diamond-cubic Ge, pair made of the F interstitial and Ga on a lattice site, lowest formation energy configuration for each q
functional: DFT-HSE06
remark: it may have changed its form
formation energy shift for q = 0 under +2% in-plane biaxial strain on (001), energetically preferred orientation: -218 meV
strain-induced shift in formation energy for the lowest-energy defect orientation, uniaxial stress along [110], +1% strain, q = 0: -87 meV